formula  symmetry  theory  result
Hf5N2  C2/c, no. 15  r²SCAN  Hf 5d projected DOS at the Fermi level (states/eV per Hf atom) 0.67; N 2p projected DOS at the Fermi level (states/eV per N atom) 0.11
LaCoSb2  P4/nmm, no. 129  r²SCAN  La 5d projected DOS at the Fermi level (states/eV per La atom) 0.30; La 4f projected DOS at the Fermi level (states/eV per La atom) 0.096; Co 3d projected DOS at the Fermi level (states/eV per Co atom) 0.58; Sb 5s projected DOS at the Fermi level (states/eV per Sb atom) 0.025; Sb 5p projected DOS at the Fermi level (states/eV per Sb atom) 0.27